DFT results

3-atom W cluster on Cl-covered Si(100)-(2×1), each dimer atom bearing one Cl (most stable structure found, including reactions with the surface) was studied in r²SCAN+rVV10 (remark: this method missed its lab check; an atom lies within the surface; includes the cost of raising sunken adatoms to the surface; it reacts with the surface, and a lower structure may well be missing), where its average adatom–adatom binding energy per atom of the cluster, isolated-adatom reference (positive = attractive) equals 1.16 eV.
Within transition-state theory on HSE06-D3(BJ)//r²SCAN+rVV10 with a ωB97M-V cluster correction, the reaction O-SiH2(NMe2)* + NH3 → O-SiH2(NH2)* + HNMe2 (co-reactant's ligand exchange; following O-H* + SiH2(NMe2)2 → O-SiH2(NMe2)* + HNMe2; the grafted Si is bonded to one O of the surface) on α-cristobalite SiO2(101) with 4.9 single silanols per nm² (1.63 nm² cell) (remark: r2SCAN+rVV10 missed its lab check on barriers; a higher saddle may lie on the way) is found to have a log10 of the reaction rate per free site (s⁻¹) from the gas phase at 1 Torr and 100 °C of -4.0, a log10 of the reaction rate per free site (s⁻¹) from the gas phase at 1 Torr and 200 °C of -3.1, a log10 of the reaction rate per free site (s⁻¹) from the gas phase at 1 Torr and 300 °C of -2.6, a log10 of the reaction rate per free site (s⁻¹) from the gas phase at 1 Torr and 400 °C of -2.1, a log_10 k(100 °C) for barrier crossing by the adsorbed reactant (k in s⁻¹) of -0.7 and a log_10 k(200 °C) for barrier crossing by the adsorbed reactant (k in s⁻¹) of 1.7.
Within RPBE//rev-vdW-DF2, chlorine loss from adsorbed SiClI2 (SiClI2* → SiI2* + Cl*) on the Mo/Si-terminated (110) slab of tetragonal MoSi2 is found to have a transition-state energy relative to the adsorbed reactant of 0.49 eV.
The band of the Hf-N stretch of NH2 bonded to Hf and N (mixed with the symmetric Hf-N stretch of NH2 bonded to Hf and Si; one mode per cell) at the reacting site after the step N-HfCl3* + N2H4 → N-HfCl2(NHNH2)* + HCl (earlier: HfCl4 binds at N-H and loses Cl as HCl) on β-Si3N4(0001) with 6.0 NH2 and 6.0 NH per nm² (1.5 nm² cell) was studied in rev-vdW-DF2 (remark: the product may have lower forms), where its mean bond length ⟨r⟩ of the stretching bonds equals 2.304 Å.
Within r²SCAN+rVV10, acetylacetone (enol) adsorbed on hydroxylated monoclinic ZrO2(-111), with 2.3 terminal OH, 2.3 bridging OH and 2.3 H2O per nm² (coverage 0.75 per nm², intact) (remark: not checked against measurements; at best metastable, as a reacted form is lower in r2SCAN+rVV10) is found to have an adsorption energy E_ads (negative = exothermic) of -1.25 eV.
Within r²SCAN-D4//ωB97X-D3(BJ), the gas-phase protolysis NbCp(CO)4 + HCl → NbCl(CO)4 + CpH (remark: the same calculation in ωB97M-V missed its lab check on transition metals' reaction enthalpies) is found to have an enthalpy of reaction at 298 K of 91.1 kJ mol⁻¹.
Within r²SCAN + T-matrix, a substitutional Zn atom in cubic diamond (C) (defect charge +1, spin magnetic moment 3 μB) (remark: not checked against measurements; leaves out scattering by the defect's spin or reorientation) is found to have a ν_res, lowest resonant scattering frequency of phonons, sharp or broad, from phase shifts of 7.0 THz.
A Ru interstitial defect in 4H-SiC (4H polytype, charge -1, spin 1/2, about C1 symmetry, nucleus: C with 3 Si at 1.76 to 1.95 Å and 1 Ru at 2.00 Å, 2.0 Å from the atom with the most spin) was studied in DD-PBE0 on HSE06 geometries, where its ¹³C Fermi contact term a equals 30.5 MHz, its dipolar ¹³C hyperfine coupling constant T (A∥ = a_iso + 2T) equals 26.6 MHz and its spin density integrated over the atom's Voronoi cell equals 0.285 electrons.
the ligand-exchange pathway from NbF5 + GeH4 to NbHF4 + GeH3F in the gas phase was studied in ωB97X-D3(BJ), where its Nb-H bond length in the first product (bond formed by the reaction) equals 1.73 Å, its MBO of the newly formed Nb–H bond in product 1 equals 0.96, its net atomic charge of Nb in the first product by Hirshfeld partitioning equals 1.05 e, its length of the newly formed Ge–F bond in the second product equals 1.75 Å, its Mayer bond order (MBO) of the newly formed Ge–F bond in the second product equals 0.92 and its Hirshfeld (stockholder) charge on the second product's Ge atom equals 0.41 e.
The reaction Pt(MeCp)Me3 → Pt(MeCp)Me2* + Me* (dissociative adsorption) on uncovered Rh(111) surface (periodic surface cell, 0.99 nm²) was studied in RPBE//r²SCAN+rVV10 (remark: not checked against measurements; its electronic state is in doubt; r2SCAN+rVV10's magnetism here may be an artefact), where its pre-reaction adsorption energy, negative when bound equals 0.60 eV and its reaction energy relative to the separated reactants equals 1.12 eV.
Within DFT (r2SCAN), an O atom (bonded to 2 In and 2 Ga; 2.72 Å from the defect) at interstitial H (charge -1; as H on metal; nearest metals Ga at 1.6 Å, Ga at 1.8 Å, Ga at 2.9 Å, Ga at 3.1 Å and In at 3.2 Å) in a-InGaO (In:Ga = 1:2) (remark: not checked against measurements; a learned potential made the glass; usually not the lowest form at this charge; includes a lasting rearrangement of the glass; without the cell's charged background, about 0.2 eV higher per unit of positive charge; with the core hole its sign may differ) is found to have an initial-state O 1s core-level binding energy shift relative to the O average in the defect-free film of 0.21 eV and an O 1s binding energy shift without final-state effects, relative to the same atom in the absence of the defect of -0.14 eV.
Within ωB97M-V/SMD//B3LYP-D4, H3PO4-mediated Si–N bond cleavage in the SiF3-NHSiH3 cluster model of SiN_x in water (no extra explicit waters, [etchant] = 1 mol/L, by an associative mechanism) (remark: this method missed its lab check; no saddle was found, so a constrained structure stands in for it) is found to have a free energy of the Si–O bond-forming transition state TS1 relative to the isolated reactants at 25 °C of 29.2 kJ mol⁻¹.